| Compound | Symmetry | System | Method | Remark | Result |
|---|---|---|---|---|---|
| reaction AlCpI* → AlI* + (Cp)* on Al/Cu-terminated θ-CuAl2(101) | - | - | harmonic transition-state theory on RPBE//rev-vdW-DF2 | - | base-10 logarithm of the forward reaction rate constant in s⁻¹ at 200 °C 11.2; base-10 logarithm of the forward reaction rate constant in s⁻¹ at 300 °C 11.4; base-10 logarithm of the forward reaction rate constant in s⁻¹ at 400 °C 11.6; log10(k_rev/s⁻¹) at 300 °C, per site at unit coverages 10.2 |
| Ge(111), with one H on each top Ge atom | - | etch step (*Ge)SiI3 + HF(g) → *GeH + SiI3F(g) (HF breaking the last Si-Ge back bond), 1.25 nm² cell | r2SCAN+rVV10 | this method missed its lab check on barriers; a lower path may exist | E_a (from the adsorbed state) 1.89 eV; TS energy relative to isolated reactants 1.64 eV; E(TS) − E(adsorbed products) 2.64 eV |
| TeO₂(C₂H₃O₂)(OH)₃²⁻ (aq) | - | octahedral, singlet, ligand bound by 1 carboxyl O; ligand, in any protonation state: acetate | ωB97M-V/SMD//B3LYP-D4 with no outer waters | - | highest occupied orbital eigenvalue ε_H -9.749 eV; E_LUMO (possibly a diffuse state) 0.097 eV; Gibbs energy of solvation in a continuum solvent -907.7 kJ mol⁻¹; dipole moment about the center of mass 10.63 D |
| amorphous In-Ga-Zn oxide (In:Ga:Zn = 3:1:1) | - | In atom (with a share of the trapped electrons; neighbours O at 2.09, 2.17, 2.26 and 2.31 Å; nearest metal In at 2.85 Å; 1.78 Å from the defect) at an O vacancy (charge 0; the missing O was bonded to 4 In; nearest metals In at 1.8 Å, In at 1.9 Å, In at 2.3 Å, In at 2.8 Å and Zn at 3.8 Å) | DFT-r2SCAN | a learned potential made the glass; the structure isn't a minimum in HSE06; includes a lasting rearrangement of the glass | s-electron gain inside the atomic sphere vs. the same atom with no defect 0.08 |
| the reaction CH3OH* → CH2OH* + H* on Rh(111) precovered with 2.5 Me-amd per nm² | - | 1.57 nm² cell, Me-amd: N,N'-dimethylacetamidinate | harmonic transition-state theory on rev-vdW-DF2 | this method missed its lab check on clean surfaces' barriers; any barrier to entering the layer is left out | log10 of the reactive uptake coefficient at 300 °C, excluding site blocking by the layer -3.4 |
| O vacancy with 2 added F atoms near the amorphous ZrO₂/amorphous Al₂O₃ interface | - | d_int = 0.1 Å (in a-Al₂O₃, from interface #1) | HISS | one site in one model; a metastable level in HSE06; a nearby site is lower; a lower state of another sort isn't counted; includes a wider rearrangement of the stack; involves a charge at which the stack's own anions bond to each other; its depth differs with its charge; the same calculation in HSE06 missed its lab check | thermodynamic transition level ε(+2/+1) relative to the valence band maximum of amorphous ZrO₂ 1.39 eV |
| reaction HfCp2Cl2* → HfCpCl2* + (Cp)* on Hf/N-terminated HfN(100) | - | - | RPBE//rev-vdW-DF2 | DFT didn't follow the whole path | E_TS − E_IS, with the adsorbed reactant as initial state 1.12 eV; E_TS − E(gas-phase reactant) 0.52 eV |
| the gas-phase protolysis W(CH3)6 + HCOOH → W(HCOO)(CH3)5 + CH4 | - | - | PW6B95-D3(BJ)//ωB97X-D3(BJ) | the same calculation in ωB97M-V missed its lab check on activation energies | enthalpic barrier at 298 K from infinitely separated reactants along the singlet reaction path 13.0 kJ mol⁻¹ |
| TiN(100) surface with one Ti atom 0.2 Å below it replaced by Rh | - | - | RPBE on rescaled rev-vdW-DF2 geometries | the same calculation in rev-vdW-DF2 missed its lab check on pure metals | substitution energy E_sub (Rh on the Ti site, elemental solid reference states) 4.38 eV; E_seg (vs. equivalent site 4.2 Å deep, negative when this site is preferred) -1.10 eV |
| CuAu-ordered AlGaAs₂ | P4̄m2 | Mn replacing Al (Mn_Al), alloy with ordered site occupancies | DFT-r2SCAN | - | shortest Mn–As separation, defect charge +1 2.43 Å; off-center distance of the Mn dopant, charge state +1 0.03 Å; shortest Mn–As separation, defect charge 0 2.47 Å; off-center distance of the Mn dopant, charge state 0 0.01 Å; shortest Mn–As separation, defect charge -1 2.49 Å; off-center distance of the Mn dopant, charge state -1 0.01 Å |
| alpha-Al2O3 | R-3c | C on O's site next to Hf on Al's site, charge 0, spin 1/2, about C1 symmetry, nucleus: Al with 5 O at 1.87 to 2.06 Å and 1 C at 1.91 Å, 1.91 Å from the atom with the most spin | DD-PBE0 on HSE06 geometries | the isotropic part lacks core polarization | a_iso(²⁷Al) -37.4 MHz; ²⁷Al anisotropic hyperfine constant b (A∥ = a + 2b) -0.47 MHz |
| a-In-Ga-O (cation ratio In:Ga = 1:5) | - | O atom (bonded to 3 Ga; 3.66 Å from the defect) at interstitial H (charge +1; as a hydroxyl; nearest metals Ga at 2.3 Å, Ga at 2.5 Å, Ga at 2.7 Å, In at 2.9 Å and In at 3.1 Å) | HSE06 on r2SCAN geometries | such values missed their lab check; a learned potential made the glass | ¹⁷O quadrupole coupling constant (C_Q) 4.20 MHz |
| dissociation of adsorbed SiH₂I₂ into SiH₂I* and I* on Si-terminated MoSi₂(112) (tetragonal phase) bearing 1.8 C₆H₆ per nm² | - | surface cell area 1.65 nm² | RPBE//rev-vdW-DF2 | the reactant is unbound in this method, so this means little | E_TS − E_IS, with the adsorbed reactant as initial state 0.23 eV |
| initially bare amorphous HfO₂ surface at an adsorbed HCl coverage of 15.1 nm⁻² | - | removal of one surface atom as H2O(g), 1.20 nm² surface cell | r2SCAN+rVV10 | not checked against measurements; a rebuilt layer, which a real surface needn't reach; an upper bound; one patch of a glass that a learned potential made | energy of removal at the most favourable site found, using surface ligands where any are needed 1.50 eV |
| vanadium (V) | Im3̄m | diffusion of interstitial Cl, exposed to HCl and H₂ at 1 bar each, extrapolated from infinite dilution, ignoring compound formation | PBEsol + harmonic transition-state theory on rescaled r2SCAN geometries and vibrations | not checked against measurements; run without spin, though r2SCAN would give the crystal moments | base-10 logarithm of the permeability in atoms per meter per second at 100 °C -15.0; base-10 logarithm of the permeability in atoms per meter per second at 400 °C -0.7; base-10 logarithm of the permeability in atoms per meter per second at 800 °C 6.0 |
| reaction Ir(EtCp)(cod)* → Ir(cyclo[C(CH2CH2)CHCHCHCH])(cod)* + H* on Ir(100) | - | cod: 1,5-cyclooctadiene | RPBE//rev-vdW-DF2 | this method puts whole depositions too far uphill; an adsorbate's ring lies on the surface, and has nearly left its metal | Δ_rE for separately adsorbed species -1.90 eV |